## Nb4MnFe5Al2 (space group Amm2)
PET-OMat-S (machine-learned potential) results
K_0: 180 GPa

## Pb4SnSe5 (space group No. 12)
PET-MAD-S 1.6 (machine-learned potential) results
K_0: 48 GPa